Computed values

The initial uptake of (cyclopentadienyl)tris(dimethylamido)hafnium after the inhibitor 1,3-dimethylimidazol-2-ylidene (100 Pa; a layer with a one-molecule gap in each cell wherever it stays) on bare Cu(111) as against amorphous HfO$_2$ with 6.7 × 10¹⁴ OH/cm² (precursor at 10 Pa) was studied in transition-state theory on optB88-vdW//r²SCAN+rVV10 (no better than guessing on published processes) (remark: r2SCAN+rVV10 missed its lab check on sticking probabilities; first steps on ideal surfaces, not a film's selectivity; one patch of a glass that a learned potential made; this approach missed its lab check on selectivity; uptake on Cu(111) is rough), where its log10 of the uptake rate on Cu(111) over that on HfO2 (250 °C) equals -13.0 and its log10 of the uptake rate on Cu(111) over that on HfO2 (350 °C) equals -11.9.